Computed values

r2SCAN+rVV10 run on tetragonal RbKPt in #129 finished: shear modulus G = 7.6 GPa, Young's modulus E = 20 GPa
r2SCAN meta-GGA run on MgHfN2 in I41/amd finished: shear modulus G = 157.9 GPa, Young's modulus E = 377 GPa
r2SCAN+rVV10 run on monoclinic Na₂MgGeS₄ in #7 finished: shear modulus G = 17.9 GPa, Young's modulus E = 44 GPa
r2SCAN meta-GGA run on Nb5Ga13 in Cmmm finished: shear modulus G = 98 GPa, Young's modulus E = 238 GPa
r2SCAN+rVV10 run on Tl2TeO3 in Pna21 finished: shear modulus G = 11.3 GPa, Young's modulus E = 29 GPa
r2SCAN meta-GGA run on I-copper tungsten sulfide finished: shear modulus G = 19.9 GPa, Young's modulus E = 52 GPa
r2SCAN meta-GGA run on tetragonal ordered Ge₀.₅Si₀.₅O₂ in #82 finished: shear modulus G = 25.4 GPa, Young's modulus E = 58.6 GPa
r2SCAN meta-GGA run on orthorhombic P₂O₅ (diphosphorus pentoxide) in #43 finished: shear modulus G = 25 GPa, Young's modulus E = 63 GPa [measured: P2O5 (amorphous): shear modulus = 12.1 GPa, Young's modulus = 31.4 GPa]
r2SCAN meta-GGA run on hexagonal PrPd₂Al₃ in #191 finished: shear modulus G = 61 GPa, Young's modulus E = 157 GPa
r2SCAN meta-GGA run on hexagonal ScTiAl₃C₄ in #186 finished: shear modulus G = 143.5 GPa, Young's modulus E = 343 GPa
r2SCAN meta-GGA run on LuSF in Pnma finished: shear modulus G = 58 GPa, Young's modulus E = 145 GPa
r2SCAN meta-GGA run on triclinic Tl₃TmU₅O₁₈ in #2 finished: shear modulus G = 59 GPa, Young's modulus E = 151 GPa
r2SCAN+rVV10 run on KZnPS4 in I-4 finished: shear modulus G = 16.3 GPa, Young's modulus E = 41.1 GPa
r2SCAN meta-GGA run on monoclinic Ca(IO₃)₂ (calcium iodate) in #4 finished: shear modulus G = 15.1 GPa, Young's modulus E = 36.9 GPa
r2SCAN meta-GGA run on delafossite CuRhO₂ in #166 finished: shear modulus G = 49 GPa, Young's modulus E = 134 GPa
r2SCAN meta-GGA run on L10 iron palladium finished: shear modulus G = 73 GPa, Young's modulus E = 193 GPa
r2SCAN+rVV10 run on monoclinic RaSrMg₂S₄ in #8 finished: shear modulus G = 22.6 GPa, Young's modulus E = 59.1 GPa
r2SCAN meta-GGA run on M-neodymium tantalate finished: shear modulus G = 68 GPa, Young's modulus E = 177 GPa
r2SCAN meta-GGA run on trigonal NaCoZnH₆ in #156 finished: shear modulus G = 11.3 GPa, Young's modulus E = 29.3 GPa
r2SCAN meta-GGA run on LaRu4B4 in P42/n finished: shear modulus G = 103.6 GPa, Young's modulus E = 271 GPa
r2SCAN+rVV10 run on KAsS2 in Cc finished: shear modulus G = 5.6 GPa, Young's modulus E = 14.4 GPa
r2SCAN meta-GGA run on GdNi3B2 in P6/mmm finished: shear modulus G = 88.7 GPa, Young's modulus E = 231 GPa
r2SCAN meta-GGA run on Sc2Zr12Ni10Cu41 in P-6 finished: shear modulus G = 53 GPa, Young's modulus E = 142 GPa
DFT (PBEsol) run on cubic Nb₁₂AlGe₂Te in #202 finished: shear modulus G = 68 GPa, Young's modulus E = 181 GPa
r2SCAN+rVV10 run on tetragonal SrSiP₂ in #122 finished: shear modulus G = 30.8 GPa, Young's modulus E = 79.4 GPa
r2SCAN meta-GGA run on orthorhombic Fe₃Ni₂B₄ in #71 finished: shear modulus G = 122 GPa, Young's modulus E = 306 GPa
r2SCAN meta-GGA run on monoclinic NaBi₂InO₆ in #4 finished: shear modulus G = 52 GPa, Young's modulus E = 133 GPa
r2SCAN+rVV10 run on monoclinic Cs₂GaIBr₆ in #15 finished: shear modulus G = 4.5 GPa, Young's modulus E = 11.9 GPa
r2SCAN+rVV10 run on cubic Zn₄SCl₆ in #216 finished: shear modulus G = 11.8 GPa, Young's modulus E = 30.9 GPa
r2SCAN meta-GGA run on monoclinic Na₃AgHf₂O₆ in #12 finished: shear modulus G = 47 GPa, Young's modulus E = 122 GPa
vdW-DF3-opt2 run on orthorhombic Ca₂Br₃F in #62 finished: shear modulus G = 10.1 GPa, Young's modulus E = 25.7 GPa
DFT (PBEsol) run on tetragonal ThPd₂Si₂ in #139 finished: shear modulus G = 70 GPa, Young's modulus E = 184 GPa